DFT results

With r2SCAN meta-GGA, we obtain for MgLi2SiTe4 (I-42m) (remark: doubtful) a hole effective mass m_h* harmonically averaged over directions of 0.996 m0.
Calculations on Rb3ClBr2 (P-3m1) with DFT (PBEsol) yield a hole effective mass m_h* harmonically averaged over directions of 1.694 m0, a Voigt–Reuss–Hill shear modulus of 7.39 GPa, a Hill Young's modulus E_H of 18.99 GPa, an elastic stiffness constant C11 of 24.11 GPa and an elastic stiffness constant C12 of 8.25 GPa.
Calculations on LiCu3O2 (P2) with MGGAC (remark: doubtful) yield a hole effective mass m_h* harmonically averaged over directions of 0.664 m0.
With DFT-LDA, we obtain for Ba2YSbO6 (R-3) (remark: doubtful) a hole effective mass m_h* harmonically averaged over directions of 2.612 m0.
Calculations on AgSr2LaSe4 (P2/m) with r2SCAN+SOC yield a hole effective mass m_h* harmonically averaged over directions of 0.608 m0.
With r2SCAN+D3(BJ)-ATM, we obtain for AgZnAsSe4 (I-4) a hole effective mass m_h* harmonically averaged over directions of 0.283 m0.
With mBEEF, we obtain for Ca2TiSnO6 (Fm-3m) (remark: doubtful) a hole effective mass m_h* harmonically averaged over directions of 1.178 m0.
With WC, we obtain for CsSnFBr2 (P21/m) (remark: doubtful) a hole effective mass m_h* harmonically averaged over directions of 0.976 m0.